Computed values

MoNi<sub>3</sub>Cu<sub>4</sub> [P-4m2] was studied in PET-OMat-S (machine-learned potential), where its heat of formation equals 0.14 eV per atom. WNi<sub>3</sub> [P4/mmm] was studied in RPA@r2SCAN (remark: doubtful: it includes the strain energy of another functional's geometry), where its heat of formation equals 0.10 eV per atom. SrCuGaN [P4/nmm] was studied in DFT-PBEsol, where its heat of formation equals -0.47 eV per atom. Within hybrid DFT (HSE06), CdInSbSe [R3m] (remark: doubtful: it includes the strain energy of another functional's geometry) is found to have a heat of formation of -0.46 eV per atom. Within SOGGA, CoPdSi<sub>2</sub> [Pmn2<sub>1</sub>] (superlattice with 2/2 periodicity) is found to have a heat of formation of -0.67 eV per atom. La<sub>2</sub>Rh<sub>2</sub>Pd<sub>2</sub>BiSbAs<sub>2</sub> [P2<sub>1</sub>/m] (superlattice with 2/2 periodicity) was studied in MACE-MPA-0 (machine-learned potential), where its heat of formation equals -0.90 eV per atom. ordered Hf<sub>0.5</sub>Ti<sub>0.5</sub>Te<sub>2</sub> [P2/m] was studied in HSE06+D3(BJ) (remark: doubtful: it includes the strain energy of another functional's geometry), where its heat of formation equals -0.86 eV per atom. Within SevenNet-l3i5 (machine-learned potential), AgHgAlGaO<sub>4</sub> [P3m1] (superlattice with 1/1 periodicity) is found to have a heat of formation of -1.54 eV per atom. Ti<sub>2</sub>Ni<sub>2</sub>SiGe [P2<sub>1</sub>/m] (superlattice with 2/2 periodicity) was studied in r2SCAN+rVV10, where its heat of formation equals -0.81 eV per atom. Within DFT-PBEsol, Y2InGaC2O2 [P3m1] (1 + 1 superlattice) is found to have a heat of formation of -1.29 eV per atom. LaGdTa<sub>2</sub>O<sub>8</sub> [P2] (superlattice with 1/1 periodicity) was studied in DFT-PBEsol, where its heat of formation equals -3.33 eV per atom. Pt2Mo-type MoNi<sub>2</sub> was studied in r2SCAN+rVV10, where its heat of formation equals -0.04 eV per atom. NbRuIrCu [Pmmm] was studied in DFT-PBEsol, where its heat of formation equals -0.23 eV per atom. Within vdW-DF-cx, ZrPdGa [P63/mmc] is found to have a heat of formation of -0.77 eV per atom. NbB<sub>2</sub> [R-3m] was studied in DFT (LDA) (remark: doubtful: it includes the strain energy of another functional's geometry), where its heat of formation equals -0.67 eV per atom. Measurements on NbB2 (P6/mmm) find a formation enthalpy of -60 kcal/mol (298 K). HfRuSi [P-6m2] was studied in AM05, where its heat of formation equals -0.73 eV per atom.